TiBr2Cl [Amm2], -1% biaxial strain in the (100) plane | v2-sregTM | calculated direct band gap: 0.406 eV
ScBiO3 [Cc], +1.5% uniaxial strain along [001], other dimensions held | B3PW91 | calculated direct band gap: 4.397 eV
C8H8BrNO2 [P21], +2.25% shear strain between [100] and [010] | HSE06+D3(BJ) | calculated direct band gap: 3.584 eV
n = 3 Ruddlesden–Popper Ti3Sr4O10, +4.5% shear strain between [110] and [001] | HSE | calculated direct band gap: 3.608 eV | strain energy per atom: 7.402 meV/atom | σ_shear: 4.208 GPa
GaRb6BAs4 [C2] | HSE | calculated direct band gap: 1.962 eV
SnY4S7 (tin yttrium sulfide) [P-3m1], at 1 GPa | B3PW91 | calculated direct band gap: 2.528 eV
Ag3P11 (silver phosphide) [Cm], +2% biaxial strain in the (100) plane, other dimensions held | r²SCANh | calculated direct band gap: 1.934 eV | median photon energy of the optical transitions: 4.817 eV
Cd6SnO8 [Fm-3m], at 2 GPa | mBEEF | calculated direct band gap: 0.607 eV
lutetium(III) fluoride [Pmmn] | LDA | calculated direct band gap: 6.090 eV
LaLuAl2O6 (lanthanum lutetium aluminum oxide) [P-3m1], at 20 GPa | r²SCAN-L | calculated direct band gap: 4.412 eV
AgH2OCl [Pmma], +2% biaxial strain in the (001) plane | GGA-PBEsol | calculated direct band gap: 1.459 eV
Sn4Ti2SrBaO12 [I4mm], +1% biaxial strain in the (001) plane | HSE | calculated direct band gap: 3.131 eV
Si7Ge2Sn5 [R3m], at 2 GPa | GW (G0W0 from r²SCAN) | calculated direct band gap: 0.605 eV
strontium aluminum niobate [P4/mmm], +2% uniaxial strain along [001], other dimensions held | HSE12 | calculated direct band gap: 3.017 eV
Ta4Os2NiPdSn4 [I-4], -1.5% biaxial strain in the (001) plane | r²SCAN0+SOC | calculated direct band gap: 1.946 eV
Mg2SiTe4 [I-42m] | HSE | calculated direct band gap: 2.785 eV | Voigt–Reuss–Hill shear modulus: 10.50 GPa | aggregate Young's modulus Y (VRH): 27.50 GPa | stiffness matrix element C11: 37.25 GPa | stiffness matrix element C12: 13.91 GPa | stiffness matrix element C13: 21.37 GPa
Cd2Pb4TeSSe4 [C2] | GW (G0W0 from r²SCAN) | calculated direct band gap: 0.991 eV
Al2Au2SeTe3 [C2] | PBEsol+D3 | calculated direct band gap: 0.240 eV
CaLa2Nb2O9 (calcium lanthanum niobium oxide) [I4/mmm] | PBE0 | calculated direct band gap: 4.005 eV
GeBiSe3 [R-3], on the lattice of SiBiSe3 | HSE06+D3 (remark: doubtful: two programs disagree under rev-vdW-DF2) | calculated direct band gap: 1.126 eV
Mg3Hg2SeTe4 [R3m], +2% biaxial strain in the (0001) plane | HSE | calculated direct band gap: 1.132 eV | strain energy per atom: 6.113 meV/atom | ⟨σ∥⟩ (tension positive): 1.472 GPa
C4H8N2S3 [P21], at 3 GPa | evGW@r²SCAN | calculated direct band gap: 3.755 eV
Al3In3P2As4 [P3m1], +1.5% biaxial strain in the (0001) plane | HSE | calculated direct band gap: 1.322 eV | harmonic average of the effective mass of holes over crystal directions: 0.220 m₀ | strain energy per atom: 5.015 meV/atom | ⟨σ∥⟩ (tension positive): 2.166 GPa
BaCa5ZrO8 (barium calcium zirconium oxide) [Immm] | r²SCAN0 | calculated direct band gap: 6.118 eV
Lu3Si5N9O [Pbcm] | MGGAC | calculated direct band gap: 3.886 eV
Ca4Zr3O10 [I4/mmm], at 6 GPa | HSE | calculated direct band gap: 5.175 eV
Si2PN3 [P21] | HSE | calculated direct band gap: 3.515 eV | median photon energy of the optical transitions: 7.660 eV
Na2TlNbO4 (sodium thallium niobium oxide) [I-42m], +2% biaxial strain in the (110) plane | r²SCAN | calculated direct band gap: 3.993 eV
barium platinate [P63/mmc] | HSE | calculated direct band gap: 3.844 eV
PbAl2ZrO6 (lead aluminum zirconium oxide) [R32] | GW (G0W0 from r²SCAN) | calculated direct band gap: 4.724 eV
CdSc2SnO6 (cadmium scandium tin oxide) [R3], on the lattice of MgSc2SnO6 | GW (G0W0 from r²SCAN) | calculated direct band gap: 4.854 eV
CuPt-ordered In2PAs | HSE | calculated direct band gap: 0.562 eV